the tetragonal Ta₅VMo₄(110) surface (space group P4/mmm, tetragonal) (thickness t = 9.0 Å) was studied in DFT-PBEsol, where its specific surface energy equals 2.87 J/m2.
Within DFT (r2SCAN), the (010) surface of Ti3Ru3Ni2Al2 (space group Amm2) (4.1 Å film) is found to have a specific surface energy of 2.26 J/m2.
Within DFT (r2SCAN), the monoclinic MgBeSe₂(010) surface (space group Cm, monoclinic) (thickness t = 7.7 Å) is found to have a specific surface energy of 0.44 J/m2.
the tetragonal Y₂ScAg(110) surface (space group P4/mmm, tetragonal) (thickness t = 9.9 Å) was studied in r2SCAN+rVV10, where its specific surface energy equals 1.12 J/m2.
Within PET-OMat-S (machine-learned potential), the tetragonal TiPdNiAu(100) surface (space group I4̄m2, tetragonal) (thickness t = 9.6 Å) is found to have a specific surface energy of 1.82 J/m2.
Within r2SCAN+D3(BJ), the monoclinic CuGeO₃(010) surface (space group P2₁/c, monoclinic) (thickness t = 6.8 Å) is found to have a specific surface energy of 1.35 J/m2.
the cubic LiBa₂RuO₆(110) surface (space group Fm3̄m, cubic) (thickness t = 11.3 Å) was studied in r2SCAN+D3(BJ)-ATM (remark: doubtful: it includes the strain energy of another functional's geometry), where its specific surface energy equals 0.84 J/m2.
Within DFT-PBEsol, the hexagonal CeGa₂(112̄0) surface (space group P6/mmm, hexagonal) (thickness t = 8.4 Å) is found to have a specific surface energy of 1.43 J/m2.
the tetragonal Ba₂TbNbO₆(100) surface (space group I4/m, tetragonal) (thickness t = 5.9 Å) was studied in DFT (r2SCAN), where its specific surface energy equals 1.02 J/m2.
Within DFT (LDA), the tetragonal Sr₂CoPtO₆(100) surface (space group I4/m, tetragonal) (thickness t = 5.2 Å) (remark: doubtful: it includes the strain energy of another functional's geometry) is found to have a specific surface energy of 1.20 J/m2.
Within optB86b-vdW, the orthorhombic Pd₂SnP(100) surface (space group Pnma, orthorhombic) (thickness t = 13.8 Å) (remark: doubtful: it includes the strain energy of another functional's geometry) is found to have a specific surface energy of 1.12 J/m2.
the monoclinic LiMgCl₂Br(001) surface (space group P2₁/m, monoclinic) (thickness t = 9.0 Å) was studied in AM05, where its specific surface energy equals 0.26 J/m2.
Within r2SCAN+D3(BJ)-ATM, the (10-10) surface of NiAs-type NbS (space group P63/mmc) (14.1 Å film) is found to have a specific surface energy of 1.16 J/m2.
Within r2SCAN+SOC, the hexagonal TaZn₃(0001) surface (space group P6₃/mmc, hexagonal) (thickness t = 11.1 Å) is found to have a specific surface energy of 1.91 J/m2.
Within DFT (r2SCAN), the rhombohedral CaPdAgZn(112̄0) surface (space group R3m, rhombohedral) (thickness t = 4.4 Å) is found to have a specific surface energy of 0.94 J/m2.
the monoclinic Cd₂ZnTe₃(010) surface (space group Cc, monoclinic) (thickness t = 6.7 Å) was studied in WC (remark: doubtful: it includes the strain energy of another functional's geometry), where its specific surface energy equals 0.33 J/m2.
the monoclinic Nb₂WMo₆(100) surface (space group C2/m, monoclinic) (thickness t = 6.1 Å) was studied in DFT-PBEsol, where its specific surface energy equals 3.44 J/m2.
Within hybrid DFT (HSE06), the tetragonal Ca₄PtAu(101) surface (space group P4/mmm, tetragonal) (thickness t = 12.1 Å) (remark: doubtful: it includes the strain energy of another functional's geometry) is found to have a specific surface energy of 0.43 J/m2.
Within r2SCAN+rVV10, the (010) surface of CoPS (space group P21/c) (13.4 Å film) is found to have a specific surface energy of 1.83 J/m2.
Within DFT (LDA), the tetragonal MoNiCu₂(110) surface (space group P4mm, tetragonal) (thickness t = 7.3 Å) (remark: doubtful: it includes the strain energy of another functional's geometry) is found to have a specific surface energy of 2.52 J/m2.
the orthorhombic IrNi₅(010) surface (space group Amm2, orthorhombic) (thickness t = 7.6 Å) was studied in DFT (r2SCAN), where its specific surface energy equals 2.39 J/m2.
Within DFT-PBEsol, the orthorhombic HfZr₂N(100) surface (space group Cmc2₁, orthorhombic) (thickness t = 4.8 Å) is found to have a specific surface energy of 2.20 J/m2.
the tetragonal NaGaO₂(110) surface (space group I4̄2d, tetragonal) (thickness t = 3.7 Å) was studied in SCAN (remark: doubtful: it includes the strain energy of another functional's geometry), where its specific surface energy equals 0.80 J/m2.
the tetragonal ZrIn₂Ga(100) surface (space group I4/mmm, tetragonal) (thickness t = 8.2 Å) was studied in PET-OMAD-S (machine-learned potential), where its specific surface energy equals 1.29 J/m2.